Calculated properties

According to r²SCAN+rVV10, R-3m Sb(0001) on F-43m SiC(110) (remark: this method failed a lab check: work of separation) has a work of separation per unit area of 1.27 J/m2.